Compound  Symmetry  System  Functional  Remark  Result
KPbP  #186  (11-20) facet, t_film = 8.3 Å  DFT-PBEsol  -  ionization potential 3.06 eV
Ti5Hf2C2N5  #12  neutral titanium vacancy (site 2 of 3), 42-site supercell  r2SCAN+SOC  -  DOS within ~0.4 eV of E_F 0.283 states/eV per atom
LiMnO2  Fddd  Pb substituting for Li, 1 in 8  r2SCAN+rVV10  -  net spin magnetisation per cell 1 μ_B; maximum atom-resolved spin moment 4.322 μ_B
stannite Cu2ZnSnS4  -  molybdenum replacing zinc, 1 of 5 replaced  hybrid DFT (HSE06)  doubtful: the moment doesn't fit the electron count, so bands are partly filled on this k-mesh  computed largest E_g near the Fermi energy 0.838 eV; computed HOMO-LUMO gap 0.000 eV; net spin magnetisation per cell 1.5 μ_B; maximum atom-resolved spin moment 0.830 μ_B
Y2VAsO8  #82  -  DFT (r2SCAN)  -  arithmetic mean of the Voigt and Reuss shear moduli 69.68 GPa; VRH Young's modulus 182.2 GPa; formation energy referenced to the I41/a phases of YVO4 and YAsO4 -1.782 meV per atom; ν_H 0.307; polycrystalline P-wave velocity 7.024 km/s; aggregate shear-wave velocity V_S 3.703 km/s
SrTaNO2  #108  carbon replacing nitrogen, 1 of 8 replaced  r2SCAN+D3(BJ)-ATM  -  net spin magnetisation per cell 1 μ_B; maximum atom-resolved spin moment 0.418 μ_B
Rh  -  (0001) film, ca. 13 Å thick, outermost rhodium exchanged for ruthenium  DFT (LDA)  -  electron work function 5.33 eV
Ba2PtCu  #160  potassium replacing barium (site 1 of 2), 1 of 14 replaced  DFT (r2SCAN)  -  energy of substitution 0.88 eV